Computed values

TiWCrC3 (space group P3m1, trigonal) was studied in HSE (remark: without LO-TO splitting), where its highest phonon wavenumber at q = 0 (without LO–TO splitting) equals 724 cm^-1. Ru2CuAl (space group I4/mmm, tetragonal) (in the unit cell of Pt2CuAl) was studied in r²SCAN (remark: without LO-TO splitting), where its highest phonon wavenumber at q = 0 (without LO–TO splitting) equals 297 cm^-1. Within r²SCAN, ordered Hg0.2Zn0.8S (space group I-4, tetragonal) (+1.6% biaxial (001) strain at constant perpendicular cell length) (remark: without LO-TO splitting) is found to have a highest phonon wavenumber at q = 0 (without LO–TO splitting) of 310 cm^-1. Within r²SCAN, Ga3N2As (space group P3m1) (remark: without LO-TO splitting) is found to have a highest phonon wavenumber at q = 0 (without LO–TO splitting) of 650 cm^-1. Li2RaGeSe4 (space group I-42m, tetragonal) (+1.6% (001) biaxial strain) was studied in GGA-PBEsol (remark: without LO-TO splitting), where its highest phonon wavenumber at q = 0 (without LO–TO splitting) equals 282 cm^-1. InB3N3P (space group R3m) was studied in GFN1-xTB (tight binding) (remark: without LO-TO splitting), where its highest phonon wavenumber at q = 0 (without LO–TO splitting) equals 1108 cm^-1. Within PET-OMAD-S+D3(BJ) (machine-learned potential), Hf3S3Se2Te (space group R3, rhombohedral) (remark: without LO-TO splitting) is found to have a highest phonon wavenumber at q = 0 (without LO–TO splitting) of 303 cm^-1. Zr2CoNi (space group P21/m, monoclinic) (+1% biaxial (001) strain at constant perpendicular cell length) was studied in EAM (force field) (remark: doubtful: it relaxed to a cell whose proportions differ from the given one's by over 8%; without LO-TO splitting), where its highest phonon wavenumber at q = 0 (without LO–TO splitting) equals 265 cm^-1. Rb2PdH6 (space group Fm-3m, cubic) was studied in PET-OMAD-S (machine-learned potential) (remark: without LO-TO splitting), where its highest phonon wavenumber at q = 0 (without LO–TO splitting) equals 1960 cm^-1. In2C (space group P63/mmc, hexagonal) was studied in HISS (remark: without LO-TO splitting), where its highest phonon wavenumber at q = 0 (without LO–TO splitting) equals 510 cm^-1. Within HSE06+D3(BJ), ScSb2Se2S2Br (space group C2/m) (-1% uniaxial strain along [010]) (remark: without LO-TO splitting) is found to have a highest phonon wavenumber at q = 0 (without LO–TO splitting) of 313 cm^-1. CsLiHgF6 (space group P3m1, trigonal) was studied in r²SCAN (remark: without LO-TO splitting), where its highest phonon wavenumber at q = 0 (without LO–TO splitting) equals 482 cm^-1. Within PET-OMat-S (machine-learned potential), Sn3Ge2Si3 (space group P3m1) (at 0.5 GPa) (remark: without LO-TO splitting) is found to have a highest phonon wavenumber at q = 0 (without LO–TO splitting) of 358 cm^-1. CuPt4 (space group I4/m) (+1.6% biaxial strain in the (001) plane) was studied in PET-MAD-S 1.6 (machine-learned potential) (remark: without LO-TO splitting), where its highest phonon wavenumber at q = 0 (without LO–TO splitting) equals 175 cm^-1. ordered AlGe0.5Si0.5 (space group Cm, monoclinic) was studied in PET-MAD-S 1.6 (machine-learned potential) (remark: without LO-TO splitting), where its highest phonon wavenumber at q = 0 (without LO–TO splitting) equals 310 cm^-1. Within HSE12s, MgHfPtZn (space group F-43m) (-1.5% biaxial strain in the (001) plane) (remark: without LO-TO splitting) is found to have a highest phonon wavenumber at q = 0 (without LO–TO splitting) of 279 cm^-1.